Simulation summary

| Compound | Space group | System | Functional | Remark | Result |
|---|---|---|---|---|---|
| NaFeNb2O6 | P4/mmm | - | GGA-PBE | - | a 3.972 Å; c 7.939 Å; density 4.782 g/cc; avg. NN distance rNN 2.145 Å; shortest bond length from Fe to its first coordination sphere 2.770 Å; d_max from Fe to its first coordination shell 2.808 Å |
| CdZnNb2S7 | C2 | under biaxial strain of +0.75% in the (001) plane | optB88-vdW | doubtful | CBM effective mass 1.26 m₀ |
| IrRh2Al3 | C2/m | (001) in-plane biaxial strain of -3.6%, no out-of-plane cell relaxation | GGA-PBEsol | - | avg. NN distance rNN 2.487 Å; shortest bond length from Rh to its first coordination sphere 2.487 Å; d_max from Rh to its first coordination shell 2.555 Å |
| LiRu2Tl | I4/mmm | - | SevenNet-l3i5 (machine-learned potential) | - | formation energy from the elements 0.41 eV/atom |